DFT results

crystal	symmetry	method	remark	net magnetization [μB per atom]	expt.
NaAlS2	I-42d	hybrid DFT (HSE06)	-	0.00	-
BaSrHf2O6	I-42m	hybrid DFT (HSE06)	-	0.00	-
RbF2	I4/mmm	DFT (r2SCAN)	-	0.00	-
MgRhIn	Pmmm	DFT (r2SCAN)	-	0.00	-
Na4Cu4Se3S	P6_3/mmc	DFT (r2SCAN)	-	0.00	-
Mg2RhH6	Fm-3m	DFT (r2SCAN)	-	0.00	-
Cs2AgP	Cmcm	hybrid DFT (HSE06)	-	0.00	-
Cs2KOsO5F	P4mm	DFT (r2SCAN)	-	0.00	-
Ce2W9O27	Cmmm	DFT (r2SCAN)	the magnetic order is undecided	0.05	-
ZnMn2O3	Cc	DFT (r2SCAN)	-	0.00	-
Rb3LaBr6	R3	r2SCAN0	-	0.00	-
Li2Fe2(PO4)(P2O7)	Cm	PBE+U	-	0.00	-
V3O6(AsO4)	P-4m2	r2SCAN+rVV10	-	0.00	-
NiPdF6	R-3	DFT (r2SCAN)	-	0.25	saturation moment per atom 0.177 μB (LiSbF6 type, 4.2 K, magnetization vs 1/H)
Ca2CdAs2	Cmc2_1	hybrid DFT (HSE06)	-	0.00	-
Rh3H8	Cmmm	DFT (r2SCAN)	-	0.00	-
Cs3SnF5	Cm	r2SCAN+rVV10	-	0.00	-
manganese(II) chromate	I4_1md	DFT (r2SCAN)	-	0.83	Mn0.5Cr0.5O2 (alloy, orthorhombically distorted rutile, CaCl2 type, Pnnm): saturation moment per atom 0.107 μB
Sr2LuSbO6	Fm-3m	r2SCANh	-	0.00	-
TaCoGe	Pnma	DFT (PBE)	-	0.00	-
AgCd2GaTe4	I-4	hybrid DFT (HSE06)	-	0.00	-
chromous fluoride	P4_2/mnm	r2SCAN+rVV10	-	1.33	-
EuZnIO6	P312	DFT (r2SCAN)	-	0.67	-
ScAlCO	P6_3mc	DFT (r2SCAN)	-	0.00	-